DFT results

## Ca3AuSn3Ge2 (P-62m)
r2SCAN results
colour parameter L*: 79
a*: 1
colour coordinate b*: -1
CIELAB chroma C*: 1

## tetragonal La5HgTe4 (I4/m)
r2SCAN+rVV10 results
colour parameter L*: 57
a*: 16
colour coordinate b*: 7
CIELAB chroma C*: 17

## TiPtZn2 (F-43m)
r2SCAN results
colour parameter L*: 76
a*: 3
colour coordinate b*: 7
CIELAB chroma C*: 8

## orthorhombic VMn3Rh4 (Pmmm)
r2SCAN results
colour parameter L*: 82
a*: 0.00
colour coordinate b*: 4
CIELAB chroma C*: 4